{"formula": "orthorhombic In2SrS4", "sg": "Cccm", "case": "shear strain of +4.5% between the [010] and [100] directions", "xc": "PW91", "calculated bandgap energy [eV]": 2.1}